According to PBEsol, Y2Sc2InN5 (R3m) has an electron effective mass of 0.33 electron masses.

At the PBE level, ordered Sn1.5Ge0.5SiN4 (Pm) shows an electron effective mass of 0.25 electron masses.

According to r2SCAN, MgPbSeTe (R3m) (remark: doubtful) has an electron effective mass of 0.24 electron masses.

According to LDA+U, zirconium germanate (P2/c) has an electron effective mass of 1.56 electron masses.

At the optB88-vdW level, arsenopyrite (iron arsenic sulfide) shows an electron effective mass of 2.83 electron masses.

At the PBE level, ordered PbZr0.5Hf0.5O3 (Pmm2) (ε_[001] = -1.6%, uniaxial) shows an electron effective mass of 0.33 electron masses.

According to LDA, Cu3AgO2 (Cmce) (ε_biax = -1% in the (001) plane) has an electron effective mass of 0.81 electron masses.

At the PBEsol level, YLuSi2O7 (C2/m) shows an electron effective mass of 0.48 electron masses.